{"formula": "individual molybdenum atom adsorbed on the (110) surface of tantalum under an equibiaxial compressive strain of 1.5%", "xc": "PBEsol", "remark": "the same calculation in r2SCAN+rVV10 missed its lab check on metal adatoms", "adsorption energy relative to the free atom (negative = bound) [eV]": -5.832}
{"formula": "Si(111) with a full monolayer of H, one bound to each top Si atom", "case": "O atom (in C5H3F6O2; bonded to C, and to Si of the surface; accepting an H bond from O) of reacted hexafluoroacetylacetone (enol) (turned into C5H3F6O2 (with H from the slab, on Si)), areal coverage of 0.87 per square nanometer", "xc": "HSE06 ΔSCF on r²SCAN+rVV10 geometries", "remark": "its lab check passed, but had no case like this; other products may be lower", "BE(O 1s) relative to E_vac of the surface prior to adsorption (single-line experimental calibration) [eV]": 536.95}
{"formula": "amorphous HfO2 film surface with an areal OH density of 6.7/nm²", "case": "tetrakis(tert-butoxo)hafnium adsorbed on a full inhibitor layer of ethanol (bound by EtOH + OH* → C2H5O* + H2O; 5.9 per nm²), less one molecule per cell,, 1.19 nm² periodic slab model", "xc": "r²SCAN+rVV10", "remark": "crowded by its periodic images; one patch of a glass that a learned potential made", "sum of the Bader net atomic charges over the adsorbed molecule [e]": 0.01}
{"formula": "wurtzite-structure Ga0.75Sc0.25N with 6.25% anion-site occupancy by oxygen and 2.08% charge-compensating metal-site vacancies", "case": "stress-free, Ga35Sc12N45O3 SQS supercell, one configuration", "xc": "r²SCAN+rVV10", "remark": "not checked against measurements", "open-circuit longitudinal sound velocity along the c axis [km s⁻¹]": 7.18}
{"formula": "Gd-doped wurtzite AlN with Gd on 8.33% of cation sites", "case": "(0001) film, equibiaxial strain +3%, one SQS realization (Al44Gd4N48), lowest unconstrained path found for polarization switching in 48 f.u.", "xc": "r²SCAN+rVV10", "remark": "not checked against measurements", "transition-state energy for polarization switching, relative to the initial polar state [meV per formula unit]": 62.0}
{"formula": "a-InGaZnO (In:Ga:Zn = 2:1:2)", "case": "O atom (bonded to 1 In, 1 Ga and 1 Zn at 1.83 to 2.13 Å), defect-free, melt-quenched sample 2", "xc": "r²SCAN with semicore states", "remark": "such values missed their lab check; a learned potential made the glass", "¹⁷O quadrupole coupling constant (C_Q) [MHz]": 4.91}
{"formula": "O vacancy in amorphous In–Zn–O with a cation ratio In:Zn of 1:2", "case": "156-atom supercell, sample 5, EF at the CBM, referenced to ½O2", "xc": "HSE06 (relaxed in HSE06)", "remark": "a learned potential made the glass; not checked against measurements", "site-minimum formation energy, charge +2 [eV]": 2.06, "site-minimum formation energy, charge 0 [eV]": 2.30}
{"formula": "Si DB backed by three N atoms near the interface of Si3N4 with the polar faces of Al0.25Ga0.75N", "case": "1.0 Å into the amorphous Si3N4 from interface 2, the N face, (000-1), of Al0.25Ga0.75N against Si3N4, total charge 0, reaction: Si• + H2 → Si-H + H", "xc": "HISS", "remark": "one path at one site in one model; the products have a lower arrangement; not checked against measurements", "activation energy of the reverse reaction [eV]": 0.17, "reaction energy, ΔE [eV]": 0.41}
{"formula": "underdense amorphous InGaZnO4 of density 4.75 g/cm³", "case": "Ga atom (bonded to 4 O; 3.94 Å from the defect) at an O vacancy holding two H (charge +2; as one H on metal and a hydroxyl; the missing O was bonded to 2 In, 1 Ga and 1 Zn; nearest metals Zn at 2.0 Å, Ga at 2.1 Å, In at 2.6 Å, In at 2.7 Å and Ga at 3.3 Å)", "xc": "LAK on r²SCAN geometries", "remark": "such values missed their lab check; a learned potential made the glass", "⁷¹Ga NMR quadrupolar coupling parameter C_Q [MHz]": 10.4}
{"formula": "bare Cu(111) versus methylated amorphous SiO2 (a model of SiOCH), with 2.8 Si-CH3 and 1.4 OH per nm²", "case": "initial uptake of bis(cyclopentadienyl)ruthenium after the inhibitor butanethiol (100 Pa; a layer with a one-molecule gap in each cell wherever it stays), precursor at 10 Pa", "xc": "transition-state theory on rev-vdW-DF2//r²SCAN+rVV10 (no better than guessing on published processes)", "remark": "this method missed its lab check on sticking probabilities; first steps on ideal surfaces, not a film's selectivity; one patch of a glass that a learned potential made; the slab may have a lower form; this approach missed its lab check on selectivity; uptake on Cu(111) is rough; uptake on SiOCH may be too low", "lg of the substrate-to-substrate uptake rate ratio, Cu(111) divided by SiOCH, T = 150 °C": -6.4, "lg of the substrate-to-substrate uptake rate ratio, Cu(111) divided by SiOCH, T = 250 °C": -6.0}
{"formula": "Ni adatom on Al-terminated D513 Ni2Al3(10-10)", "case": "most stable termination, unreconstructed", "xc": "RPBE", "remark": "not checked against measurements; a lower form of the defect may exist", "E_form^eff (T = 300 °C, vs. bulk crystal at exact stoichiometry) [eV]": 0.87}
{"formula": "Pca2_1 Hf0.5Zr0.5O2 (010) slab in vacuum (6 cation layers)", "case": "P ∥ c, alt. Hf/Zr planes, O swapped for 2 F on both sides, 1× per side per 27 Å²", "xc": "r²SCAN+rVV10", "remark": "not checked against measurements", "average bond length in cation layer 1 from the surface (averaged over both surfaces) [Å]": 2.082, "average bond length in cation layer 2 from the surface (averaged over both surfaces) [Å]": 2.138, "average bond length in cation layer 3 from the surface (averaged over both surfaces) [Å]": 2.143}
{"formula": "monoclinic (P21/c) ZrO2 with Lu on 6.25% of the cation sites and compensating vacancies on 1.56% of the O sites", "case": "stress-free, one quasi-random Zr30Lu2O63 cell", "xc": "r²SCAN+rVV10", "angle between the a and c axes of the monoclinic cell (β) [degrees]": 99.2, "cell volume normalized per cation site [Å³]": 35.26}
{"formula": "bulk MnCl2", "sg": "R-3m", "case": "etch reaction MnCl2(s) + 2 CH4(g) → Mn(CH3)2(g) + 2 HCl(g)", "xc": "rev-vdW-DF2//r²SCAN+rVV10", "remark": "only r2SCAN+rVV10 has a lab check's verdict", "overall reaction energy, normalised to the number of atoms removed [eV]": 6.22}
{"formula": "wurtzite AlN", "sg": "P6_3mc", "case": "C in an interstitial position, charge +3, spin 1/2, about C3v symmetry, nucleus: Al with 4 N at 1.87 to 1.92 Å, 3.94 Å from the atom with the most spin, mean of 3 alike", "xc": "HSE06", "remark": "this charge is never the stable one; a lower, rearranged state exists; the isotropic part lacks core polarization", "isotropic ²⁷Al HFCC [MHz]": 3.52, "b(²⁷Al) = (A∥ − A_iso)/2 [MHz]": 0.28}
{"formula": "gaseous Nb(NEt2)3", "case": "name: tris(diethylamido)niobium", "xc": "r²SCAN-D4//ωB97X-D3(BJ)", "remark": "not checked against measurements", "vertical ionisation energy (VIE) [eV]": 5.25, "AIE (cation rearranges) [eV]": 4.74, "adiabatic electron affinity (EA_a) [eV]": 0.28, "negative-ion vertical detachment energy [eV]": 0.82}
{"formula": "an isolated pair of neutral Co and Te atoms", "case": "lowest electronic state found, head-on collision, by centre-of-mass energy", "xc": "scalar-relativistic Hartree-Fock", "remark": "not checked against measurements", "classical turning point at 1 eV [Å]": 2.078, "classical turning point at 3 eV [Å]": 1.914, "classical turning point at 10 eV [Å]": 1.666, "classical turning point at 30 eV [Å]": 1.408, "classical turning point at 100 eV [Å]": 1.116, "classical turning point at 300 eV [Å]": 0.869}
{"formula": "bond-breaking step that turns adsorbed AlH2Cl into adsorbed AlH2 plus chlorine adatom on Al/Ir-terminated IrAl(110)", "xc": "optB88-vdW//rev-vdW-DF2", "remark": "this method puts whole depositions too far uphill; a bond is so stretched that an adsorbate may be little more than its pieces", "reaction energy E_rxn, non-interacting separate adsorbates [eV]": 0.79}
{"formula": "NbAu2", "sg": "P6/mmm", "case": "cell and coordinates from the r²SCAN meta-GGA", "xc": "PBEsol", "remark": "the lattice has imaginary phonons at 295 K in one or more functionals", "average Fermi velocity [×10⁵ m/s]": 7.28}
{"formula": "the gas-phase dissociative electron attachment e⁻ + CH2=NH → CH2⁻ + NH", "case": "parent molecule: methanimine", "xc": "CCSD(T)//ωB97X-D3(BJ)", "remark": "not checked against measurements", "thermochemical reaction threshold ΔE(0 K) [eV]": 6.04}
{"formula": "single Rh atom on freestanding pristine monolayer PtSe2 in the 1T phase", "case": "adsorbed state, relaxed", "xc": "r²SCAN+rVV10", "remark": "this method missed its lab check", "atom-to-midplane distance of the sheet [Å]": 2.67}
{"formula": "amorphous Ga-Zn oxide (Ga:Zn = 1:2)", "case": "O atom (bonded to 1 Ga and 3 Zn; 2.96 Å from the defect) at interstitial H (charge -1; as H on metal; nearest metals Zn at 1.7 Å, Zn at 1.7 Å, Zn at 2.8 Å, Ga at 2.8 Å and Zn at 3.1 Å)", "xc": "r²SCAN", "remark": "such values missed their lab check; a learned potential made the glass; usually not the lowest form at this charge", "¹⁷O quadrupole coupling constant (C_Q) [MHz]": -2.10, "EFG tensor asymmetry": 0.85}
{"formula": "amorphous InZnO_x (In/Zn = 1/3)", "case": "O atom (bonded to 1 In and 3 Zn; 3.49 Å from the defect) at interstitial H (charge -1; as a hydroxyl; nearest metals Zn at 2.3 Å, Zn at 2.4 Å, Zn at 2.5 Å, Zn at 2.7 Å and Zn at 2.9 Å)", "xc": "LAK on r²SCAN geometries", "remark": "such values missed their lab check; a learned potential made the glass; it may ionize in a larger cell; metals trap two of the electrons, and in HSE06 such forms are almost never as stable as charge +1; includes a lasting rearrangement of the glass", "¹⁷O quadrupole coupling constant (C_Q) [MHz]": 2.24}
{"formula": "reaction Br2* → 2 Br* on Mo/Si-terminated tetragonal MoSi2(110)", "xc": "harmonic transition-state theory on RPBE//rev-vdW-DF2", "remark": "no saddle, as the path falls straight to the products; a reactant or product has no intact minimum", "log₁₀(k_−1/s⁻¹), reverse step, per site with θ = 1 for each reacting adsorbate, T = 300 °C": 4.3}